First-principles data

Task: estimate the r2SCAN+D3(BJ) result for ZnCd₂Mg₃O₆ [C2/m, no. 12] (remark: doubtful: it includes the strain energy of another functional's geometry).
Answer: energy of mixing from Mg5ZnO6 and Cd5ZnO6 in the C2/m structure 57.87 meV/atom